crystal, symmetry, method, magnetic moment [Bohr magnetons per atom]
Ag2HgO2, Ibam, HSE06, 0.0
LiBa2AlSi2, P-4m2, PBE, 0.0
ordered Ba₀.₅Ca₀.₅Mg₂Sb₂, P-3m1, r2SCAN, 0.0
NaLiP2O6, P1, HSE06, 0.0
Mn₂BS₄, Fd-3m, PBE, 0.4
Zr₄W₃, P6/mmm, PBE, 0.0
LiCd₂, I4/mmm, r2SCAN, 0.0
Re₃B, Pnma, r2SCAN, 0.0